Computed values

stannite Cu2HgGeS4 [I-42m] by SCAN => onset of strong absorption (10 per μm) 1.595 eV, reflectance at 589 nm 28.59 %, refractive index at 589 nm 2.986, extinction coefficient at 589 nm 0.915, refractive index at 193 nm 2.123, extinction coefficient at 193 nm 1.404
hexagonal WSi2 [P6_222, No. 180], Al substituting for Si, 1/18 substitution by hybrid DFT (HSE06) => substitution energy -0.3 eV
Li2ZrO3(1 0 0) surface [Cmmm, No. 65], thickness t = 10.5 Å by DFT (LDA) => ionization energy 5.3 eV
Cd3HgSe2Te2 [Pm], Cl substituting for Se (next to 3 Cd and 1 Hg), 1 in 8 by DFT (r2SCAN) => lattice constant a 7.739 Å, lattice constant b 4.552 Å, lattice constant c 7.908 Å, mean distance from the doped site to its 4 nearest neighbours 3.096 Å, change in volume per atom 2.104 %
Cd2Zn3Se2Te3(0 1 0) surface [Cm, No. 8], thickness t = 6.4 Å by PBEsol+D3 => electron affinity 3.5 eV
RbHgGaF6 [P312, No. 149], neutral He interstitial, simulation box of 27 atoms by hybrid DFT (HSE06) => calculated widest gap near the Fermi level 5.243 eV, calculated gap between filled and empty levels 5.243 eV
SrCa2PbTe4 [P2/m, No. 10] by DD-PBE0 => calculated widest gap near the Fermi level 2.771 eV, calculated gap between filled and empty levels 2.771 eV
HfZrI3BrCl2 [P1, No. 1] by MACE-MPA-0 (machine-learned potential) (remark: doubtful: it includes the strain energy of another functional's geometry) => energy of formation -1.4 eV/atom